First-principles data

Task: estimate the LAK result for N-for-O substitution in the TiN(001)/a-HfO2/TiN(001) stack (excess O: 5.2 nm⁻²) (3-fold Hf-coordinated site in a-HfO2, 4.7 Å from the electrode's outermost plane at interface 1, 8.6×10¹³ cm⁻²) (remark: one site in one model).
Answer: charge state at the electrode Fermi level -1 e, ΔN_Bader of the electrode due to the defect (positive for electrons gained) -0.32 and Bader charge of the N atom -1.79 e